{"compound": "(111) face of bare platinum", "system": "ordered monolayer of the carboxylic acid C7H6O2 (R-COOH → RCOO* + ½ H2, R = phenyl), 3.75 molecules/nm², 1 per cell", "method": "rev-vdW-DF2", "average number of bonds formed with the substrate [per molecule]": 2, "avg. bond length, adsorbate O to substrate Pt [angstrom]": 2.12}
{"compound": "(110) face of bare molybdenum", "system": "ordered monolayer of the thiol C6HF5S (R-SH → RS* + ½ H2, R = pentafluorophenyl), 3.58 molecules/nm², 2 per cell", "method": "rev-vdW-DF2", "average number of bonds formed with the substrate [per molecule]": 3, "avg. bond length, adsorbate S to substrate Mo [angstrom]": 2.47}
{"compound": "bare MgO(100)", "system": "ordered monolayer of C6H6O (R-OH → RO* + H*, R = phenyl, H* on a surface anion), 3.79 molecules per nm², 2 per cell", "method": "rev-vdW-DF2", "remark": "protons moved, so the layer isn't quite the equation's product", "average number of bonds formed with the substrate [per molecule]": 1, "avg. bond length, adsorbate O to substrate Mg [angstrom]": 2.12}
{"compound": "pristine (10-10) face of GaN", "system": "ordered monolayer of the phosphonic acid C6H2F5O3P (R-PO(OH)2 → RPO3H* + H*, R = pentafluorophenyl, H* on a surface anion), 2.43 molecules/nm², 2 per cell", "method": "rev-vdW-DF2", "remark": "protons moved, so the layer isn't quite the equation's product", "average number of bonds formed with the substrate [per molecule]": 2, "avg. bond length, adsorbate O to substrate Ga [angstrom]": 1.86}
{"compound": "(110) face of bare tantalum", "system": "ordered monolayer of the carboxylic acid C8H8O2 (R-COOH → RCOO* + ½ H2, R = benzyl), 5.21 molecules/nm², 2 per cell", "method": "rev-vdW-DF2", "remark": "a carboxylate has bent over, and binds through its carbon too", "average number of bonds formed with the substrate [per molecule]": 8, "avg. bond length, adsorbate O to substrate Ta [angstrom]": 2.25, "avg. bond length, adsorbate C to substrate Ta [angstrom]": 2.54}
{"compound": "bare WC(0001), ending in W", "system": "ordered monolayer of the carboxylic acid C7H6O2 (R-COOH → RCOO* + ½ H2, R = phenyl), 4.55 molecules/nm², 2 per cell", "method": "rev-vdW-DF2", "average number of bonds formed with the substrate [per molecule]": 2, "avg. bond length, adsorbate O to substrate W [angstrom]": 2.10}
{"compound": "bare rutile SnO2(110)", "system": "ordered monolayer of the carboxylic acid C7HF5O2 (R-COOH → RCOO* + H*, R = pentafluorophenyl, H* on a surface anion), 2.33 molecules per nm², 1 per cell", "method": "rev-vdW-DF2", "remark": "sensitive to the slab's thickness", "average number of bonds formed with the substrate [per molecule]": 2, "avg. bond length, adsorbate O to substrate Sn [angstrom]": 2.20}
{"compound": "(0001) face of bare cobalt", "system": "ordered monolayer of the phosphonic acid C7H9O3P (R-PO(OH)2 → RPO3H* + ½ H2, R = benzyl), 3.17 molecules/nm², 1 per cell", "method": "rev-vdW-DF2", "average number of bonds formed with the substrate [per molecule]": 2, "avg. bond length, adsorbate O to substrate Co [angstrom]": 2.04}
{"compound": "bare wurtzite ZnO(10-10)", "system": "ordered monolayer of the amine C6H7N (R-NH2 → RNH2*, R = phenyl), 3.98 molecules/nm², 2 per cell", "method": "rev-vdW-DF2", "average number of bonds formed with the substrate [per molecule]": 1, "avg. bond length, adsorbate N to substrate Zn [angstrom]": 2.11}
{"compound": "(111) face of bare aluminum", "system": "ordered monolayer of the thiol C2H6S (R-SH → RS* + ½ H2, R = ethyl), 3.63 molecules/nm², 1 per cell", "method": "rev-vdW-DF2", "average number of bonds formed with the substrate [per molecule]": 2, "avg. bond length, adsorbate S to substrate Al [angstrom]": 2.45}
{"compound": "clean anatase TiO2(101) surface", "system": "ordered monolayer of the phosphonic acid C7H9O3P (R-PO(OH)2 → RPO3H* + H*, R = benzyl, H* on a surface anion), 3.45 molecules/nm², 2 per cell", "method": "rev-vdW-DF2", "average number of bonds formed with the substrate [per molecule]": 1.5, "avg. bond length, adsorbate O to substrate Ti [angstrom]": 2.02}
{"compound": "(111) face of bare iridium", "system": "ordered monolayer of the phosphonic acid C6H2F5O3P (R-PO(OH)2 → RPO3H* + ½ H2, R = pentafluorophenyl), 3.93 molecules/nm², 2 per cell", "method": "rev-vdW-DF2", "average number of bonds formed with the substrate [per molecule]": 2, "avg. bond length, adsorbate O to substrate Ir [angstrom]": 2.20}
{"compound": "(111) face of bare silver", "system": "ordered monolayer of the phosphonic acid C12H11O3P (R-PO(OH)2 → RPO3H* + ½ H2, R = biphenyl-4-yl), 3.97 molecules/nm², 2 per cell", "method": "rev-vdW-DF2", "average number of bonds formed with the substrate [per molecule]": 3, "avg. bond length, adsorbate O to substrate Ag [angstrom]": 2.40}
{"compound": "pristine (10-10) face of AlN", "system": "ordered monolayer of the amine C6H7N (R-NH2 → RNH2*, R = phenyl), 4.32 molecules/nm², 2 per cell", "method": "rev-vdW-DF2", "remark": "protons moved, so the layer isn't quite the equation's product", "average number of bonds formed with the substrate [per molecule]": 1.5, "avg. bond length, adsorbate N to substrate Al [angstrom]": 1.88, "C_ads–Al_surf bond distance [angstrom]": 2.23}